Within B3LYP-D4/C-PCM, the first transition state in the aqueous cleavage of the Mo-O bond of MoO2(OH)-OMoO2OH (a cluster model of MoO3) by HF2⁻ (no further explicit waters, etchant at 1 mol/L, a path on which the metal first binds the new group; at this point: Mo-F forms) is found to have a distance between the central Mo and the leaving O of 1.883 Å, an absolute value of the imaginary frequency of 60 1/cm, an incipient Mo–F bond length of 2.771 Å and an attack angle relative to the bond to the leaving group of 81 °.